HSE06 predicts that monoclinic AlNbO4 (space group C2/m) (element: Li) has an avg. E_bind per interstitial Li atom of 0.90 eV, a mean lithium intercalation potential of 0.90 V, a relative volume change on filling with lithium of 5.2 %, a decomposition energy after filling with lithium (negative if stable) of 137 meV atom⁻¹ and a calculated E_g after Li filling of 1.30 eV.